First-principles data

| Formula | Space group | System | Theory | Result |
|---|---|---|---|---|
| MgHf2In3 | #10 | - | GGA-PBEsol | mean density of states in a window of roughly ±0.4 eV centred on EF 0.393 states/eV per atom |
| GeNb3C3Sn | #38 | - | PET-MAD-S 1.6 (machine-learned potential) | enthalpy of formation 0.4 eV atom⁻¹ |
| Nb4InGeN2 | P-6m2 | - | GGA-PBEsol | resistivity ρ at 300 K 32 μΩ-cm |
| SnSiGe2 | #42 | +4.5% equibiaxial strain in (010) | PBEsol+SOC | mean density of states in a window of roughly ±0.2 eV centred on EF 0.105 states/eV per atom |
| InHS | #2 | - | rVV10 | unit cell dimension a 3.938 Å; unit-cell edge length b 3.941 Å; c-axis length 10.07 Å; mass per unit volume 3.628 g/cm3; average nearest-neighbor distance 1.961 Å; mean interatomic distance between indium and its 4 nearest neighbouring atoms 2.633 Å |
| AgCu2PS4 | #31 | +1.6% equibiaxial strain in (001) | PBEsol+D3 | volume per atom 18 A^3/atom |
| NaSr2RbCl6 | #146 | - | GGA-PBEsol | static εr 6 |
| MgCu2In | #123 | - | rev-vdW-DF2 | volume per atom 16 A^3/atom |
| Mo3S5Te | Cm | - | rVV10 | calculated Eg 0.7 eV |
| BaSe3 | #113 | uniaxial strain ε = +1.2% along [100] | GGA-PBEsol | ΔE vs. the undeformed cell 0.431 meV atom⁻¹; applied uniaxial stress (σ > 0 for tension) 0.424 GPa |
| Au5InP | #123 | - | r²SCAN+rVV10 | enthalpy of formation 0.1 eV atom⁻¹ |
| HfNb2C2 | #71 | - | r²SCAN | mean density of states in a window of roughly ±0.2 eV centred on EF 0.286 states/eV per atom; Drude plasma energy ħω_p averaged over directions 4.144 eV; product of resistivity and electron mean free path, averaged over directions 17.47 10⁻¹⁶ Ω m² |